Computed values

According to PBEsol, orthorhombic ordered HfCuSn$_{0.5}$Si$_{0.5}$As$_{0.5}$P$_{0.5}$ (#24) has an energy of mixing ΔE$_{mix}$ (reference states: Hf$_{2}$Cu$_{2}$SnSiAs$_{2}$ and Hf$_{2}$Cu$_{2}$SnSiP$_{2}$, both in space group P$\bar{4}$m2) of 4.938 meV per atom.